crystal & symmetry & system & functional & result \\
\hline
magnesium germanium nitride & No. 156 & (11-20) slab, 6.5 Å film & PBE & IP 5.08 eV \\
zinc telluride & No. 119 & Te$_{Zn}^{×}$ defect, under -1.2% of biaxial strain in the (001) plane, 32-atom cell & PBE & average displacement of first-nearest-neighbor atoms away from the defect site 0.301 angstrom; displacement d$_{max}$ of the most displaced host atom 0.433 angstrom \\